{"compound": "Sr₂AlSi₃", "space_group": "Imm2", "method": "r2SCAN", "K_0 [GPa]": 55}
{"compound": "SrPd₄Si₂", "space_group": "P4₂/mnm", "method": "r2SCAN", "K_0 [GPa]": 132}
{"compound": "Bi8S3", "space_group": "R-3m", "method": "r2SCAN+D4", "K_0 [GPa]": 34}
{"compound": "HoRu2B2", "space_group": "Fddd", "method": "r2SCAN", "K_0 [GPa]": 194}
{"compound": "ZnScGaO₄", "space_group": "P2/m", "method": "r2SCAN", "K_0 [GPa]": 176}
{"compound": "NaCd", "space_group": "Fd-3m", "method": "r2SCAN", "K_0 [GPa]": 26}
{"compound": "Ti₂Cr₂C₃", "space_group": "C2/m", "method": "r2SCAN", "K_0 [GPa]": 197}
{"compound": "Ag3SnTe4", "space_group": "I-42m", "method": "r2SCAN+rVV10", "K_0 [GPa]": 47}